DFT results

formula	symmetry	case	functional	remark	net magnetic moment of the simulation cell (spin only) [μ_B]	maximum local spin moment [μ_B]
monoclinic MgInAlO$_{4}$	Cm	neutral aluminum-site vacancy (4-fold site), 28-atom cell	rev-vdW-DF2	-	2.999	0.590
Na3TaS4	I-42m	Cd substituting for Na (site 1 of 2), 1 in 15	MS1	-	1	0.142
FeRh2Se4	P-1	Au substituting for Fe, 1 in 4	LDA	doubtful: the moment doesn't fit the electron count, so bands are partly filled on this k-mesh	3.177	3.018
rhombohedral Ba$_{4}$N$_{2}$HBr	R$\bar{3}$m	neutral hydrogen-site vacancy, 32-atom cell	PBEsol	-	1	0.036
cubic Zn$_{4}$P$_{6}$N$_{12}$O	I$\bar{4}$3m	zinc-site indium, 1 in 8	GAM	-	0.998	0.313
rhombohedral SnS$_{2}$	R$\bar{3}$m	tin-site manganese (site 2 of 2), 1 in 12	rVV10	-	3	2.894
monoclinic Ag$_{2}$ZnSiO$_{4}$	Pc	zinc-site rhodium, 1 in 4	r2SCAN+D3(BJ)-ATM	-	3	2.032
tetragonal WO$_{3}$	P$\bar{4}$2$_{1}$m	tungsten-site rhenium, 1 in 8	PBEsol	doubtful	0.333	0.044